Calculated properties

crystal, system, method, remark, initial-state ΔBE(Ga 1s) vs. the Ga mean in the defect-free film [eV], initial-state gallium 1s core-electron binding energy minus that of the same atom without the defect [eV]
a-InGaZnO4 (cooling rate 270 K/ps), "Ga atom (bonded to 4 O; 3.08 Å from the defect) at interstitial H (charge +1; as a hydroxyl; nearest metals Zn at 2.3 Å, In at 2.5 Å, Zn at 2.8 Å, In at 2.9 Å and Zn at 3.1 Å)", r2SCAN, "not checked against measurements; a learned potential made the glass; without the cell's charged background, about 0.2 eV higher per unit of positive charge; with the core hole its sign may differ", -0.07, 0.12